{"formula": "HfNi2Sb(10-10) surface", "sg": "P63/mmc", "case": "film 7.2 angstroms in thickness", "xc": "GGA-PBEsol", "work function [eV]": 3.99}
{"formula": "CdZnSeTe(11-20) surface", "sg": "R3m", "case": "film 12.7 angstroms in thickness", "xc": "PBE+D4", "electron affinity [eV]": 3.95}